GAM predicts that monoclinic Al4GaInSb4As2 in Cm has an energy of mixing from InGaAl4Sb6 and InGaAl4As6 in the Cm structure of 25.50 meV/atom.